Calculated properties

A Sb-on-P substitution (Sb_P) (5-fold site) in CuIr4La2P3 in P-4m2 (1/9 substitution) was studied in r²SCAN+SOC (remark: doubtful: it includes the strain energy of another functional's geometry), where its substitution energy equals 1.1 eV.